Calculated properties

LDA (VWN)+SOC gives PbGe (F-43m) a computed bandgap energy of 0.0 eV. GGA-PBEsol predicts that tetragonal HfVN2 (P4/mmm) (spins ferromagnetic) has a heat of formation of -1.5 eV per atom. r²SCAN gives a two-dimensional structure of Pb2SeS an E_vac − E_CBM of 2.7 eV. GGA-PBEsol predicts that rhombohedral GaAl6P7 (R3m) (remark: without LO-TO splitting) has a highest Γ-point phonon frequency of 479 cm-1. GGA-PBE predicts that YNiSnSb (I-42d) has a magnetization M of 0.0 Bohr magnetons per atom. r²SCAN predicts that a two-dimensional structure of niobium(IV) selenide (NbSe2) (+3% uniaxial strain along a shortest lattice vector, other dimensions held) has an electronic DOS in a window of about ±0.2 eV centered on the Fermi energy of 0.684 states/eV per atom, a strain energy of 7.080 meV/atom and an in-plane uniaxial stress (+ tensile, − compressive) of 2.284 N/m. GGA-PBE predicts that monoclinic La7Co4C9 (C2/m) has a volume of 17 A^3/atom. GGA-PBEsol predicts that trigonal Sr2GeMnO6 (P-3m1) (remark: not the ground state) has a directionally averaged hole effective mass (harmonic mean) of 2.814 m₀, an elastic constant C11 of 173.0 GPa, an elastic constant C12 of 58.47 GPa, an elastic constant C13 of 24.13 GPa, an elastic constant C33 of 288.5 GPa and an elastic constant C44 of -24.56 GPa.